Q: What does derived from AMSET without the carriers' screening of phonons (r2SCAN's bands fitted to HSE06's, with spin-orbit coupling), and from the phonons' Boltzmann equation (r2SCAN) give for SrBiO$_{3}$ (P2$_{1}$/c, monoclinic)?
A: The peak p-type ZT at 600 K with the lattice thermal conductivity scaled from 300 K is 0.4.

Q: What does Boltzmann equation in PET-MAD, on a structure that the potential relaxed and DFT didn't give for CdGa$_{2}$S$_{4}$ (I$\bar{4}$, tetragonal) (temperature: 300)?
A: The ratio of coherences' conductivity κ$_{C}$ to total lattice thermal conductivity at room temperature (Boltzmann equation, machine-learned force field) is 0.86 %, the 4ph share of the total scattering rate of heat-carrying phonons at room temperature (phonon BTE with an ML potential) is 9.5 %, the phonon mean free path at 50% cumulative lattice thermal conductivity at room temperature (BTE, machine-learning potential) is 132.1 nm, the phonon thermal conductivity along a at room temperature from the BTE with MLIP force constants is 7.49 W m⁻¹ K⁻¹, the lattice contribution to the thermal conductivity along b at room temperature (Boltzmann transport, ML interatomic potential) is 7.49 W m⁻¹ K⁻¹ and the lattice thermal conductivity along [001] at room temperature obtained by solving the BTE with MLIP force constants is 7.27 W m⁻¹ K⁻¹.

Q: What does G0W0 with spin-orbit coupling give for ordered Ge$_{0.4375}$Si$_{0.5625}$ (P1, triclinic)?
A: The calculated energy gap is 1.17 eV.

Task: estimate the r²SCAN result for rhombohedral AsBa<sub>2</sub>Br (R-3m).
Answer: magnetization M 0.00 Bohr magnetons per atom